We ran r2SCAN meta-GGA on La14YSc (P4/mmm) and found that its K0 is 25 GPa.
We ran r2SCAN meta-GGA on Ca3(BO3)P (P63/mmc) and found that its K0 is 72 GPa.
We ran r2SCAN meta-GGA on TaMo3 (Imma) and found that its K0 is 257 GPa.
When ScNi4Ga (Cmmm) is calculated with r2SCAN meta-GGA, the K0 is 168 GPa.